Calculated properties

When an m-ZrO2 (111) slab in vacuum (P21/c, 5 cation layers) (with 4 H2O taken up on each face per 49 Å² cell) is calculated with one-shot HSE06 on r2SCAN+rVV10 orbitals and geometries (remark: this method missed its lab check; sensitive to the arrangement of H; the k-mesh can miss a band edge), the ionisation energy from the bulk band edge (mean of both faces) is 7.13 eV.

When an m-HfO2 (100) slab in vacuum (P21/c, 6 cation layers) (at -1.5% biaxial strain, bare) is calculated with r2SCAN+rVV10 (remark: the same calculation in HSE06 missed its lab check; the k-mesh can miss a band edge), the ionisation energy from the bulk band edge (mean of both faces) is 7.88 eV.

We ran one-shot HSE06 on r2SCAN+rVV10 orbitals and geometries on a free-standing (100) film of 6 cation layers cut from monoclinic (P21/c) Hf0.5Zr0.5O2 (Hf and Zr in alternate planes, with 2 HCl taken up on each face per 27 Å² cell) (remark: not checked against measurements; sensitive to the arrangement of H; the k-mesh can miss a band edge) and found that its ionisation energy I (mean of top and bottom faces) is 8.61 eV, its electron affinity averaged over both surfaces is 3.78 eV and its computed band gap E_g (counting any surface states) is 4.83 eV.